First-principles data

| formula | symmetry | system | theory | remark | result |
|---|---|---|---|---|---|
| NbCo2Al | P4/mmm, #123 | - | PBEsol | - | heat of formation -0.31 eV per atom |
| YTaBr7Cl | P1, #1 | +2.4% biaxial strain in the (100) plane | PBE+D3(BJ) | doubtful | hole effective mass (harmonic mean over directions) 1.617 m0 |
| In2O | Pn-3m, #224 | - | WC | - | D(E) averaged from about 0.2 eV below to about 0.2 eV above E_F 0.547 states/eV per atom |
| fresnoite (Ba2TiSi2O8) | - | -0.75% biaxial strain in the (100) plane | PET-MAD-S 1.6 (machine-learned potential) | - | elastic strain energy 0.705 meV per atom; mean in-plane normal stress in the tension-positive convention -1.046 GPa |